Calculated properties

Compound & Space group & Case & Method & Remark & N(E) within ~0.4 eV of EF [states/eV per atom] \\
\hline
tetragonal AlPt3 & P4/mbm, tetragonal & W_{Pt} defect (site 3 of 3), 1 out of 24 & r²SCAN & doubtful: the cells may differ in a second way, such as a distortion that only some of them made, so their differences needn't come from the stated change & 0.486 \\
orthorhombic Ni2CoMo2Si4 & Imm2, orthorhombic & - & vdW-DF2 & - & 0.618 \\